Within vdW-DF3-opt1, Re at the Mo position (Re<sub>Mo</sub>) (next to 2 Mo and 6 Ta) in TaMo<sub>2</sub> (P-3m1, no. 164) (1 in 24) (remark: doubtful: it includes the strain energy of another functional's geometry) is found to have a substitution energy E<sub>sub</sub> of -0.37 eV.
a Co<sub>5</sub>Si(101) slab (P4/mmm, no. 123) (5.0 Å film) was studied in DFT (LDA) (remark: doubtful: it includes the strain energy of another functional's geometry), where its surface formation energy equals 3.14 J/m^2.